Compound	Space group	System	Theory	Remark	Conduction-band effective mass [m_e]	measured
Pb2TiSnO6	P4/mmm	-	LAK	doubtful	0.80	-
rhombohedral BiNa2SbO6	R3	under biaxial strain of +2% in the (0001) plane, other dimensions fixed	DFT-PBE	-	0.41	-
rhombohedral MoZrLi2O6	R3	under 7.5 GPa	DFT-PBE	doubtful	1.47	-
orthorhombic Hf3Sr2BaO9	Cmmm	-	WC	-	0.46	-
cubic SnBaO3	Pm-3m	-1.5% biaxial strain parallel to (111)	DFT-PBE	-	0.15	SnBaO3 (Pm-3m): electron mass = 0.4 m_e (film, 298 K, La-doped, epitaxial on (001) SrTiO3, from thermopower vs carrier density)
rhombohedral SnHfZn2O6	R3	[0001], [11-20] shear strain component = +3%	AM05	-	0.28	-
orthorhombic Ti3N2O3	Cmc21	+0.8% biaxial strain parallel to (001)	DFT-PBE	-	1.47	-
Ga3B2N5	I-4m2	-	DFT (LDA)	-	0.39	-
AlB2N3	Fmm2	-	rev-vdW-DF2	-	0.50	-
orthorhombic SnGe2SiO8	Pmmm	-	r2SCAN+rVV10	-	0.28	-
rhombohedral NiPt3Ti4Ge4	R3m	-1.5% biaxial strain parallel to (0001)	DFT-PBEsol	doubtful	2.12	-
tetragonal In3Ru	P42/mnm	-	DFT-PBEsol	doubtful: the gap is so narrow that the bands may be inverted	0.75	-
rhombohedral CuLiCl2	R-3m	under 9 GPa	DFT-PBE	-	0.40	-
orthorhombic CsGeI2Br	Pmmm	-	DFT-PBEsol	-	0.19	-
trigonal AlScP2	P3m1	-	DFT-PBE	-	0.80	-
orthorhombic WO3	Cmcm	uniaxially strained by -3% along [100]	DFT-PBEsol	-	0.35	unstrained WO3 (P21/c): electron mass = 0.9 m_e (298 K, approximate value)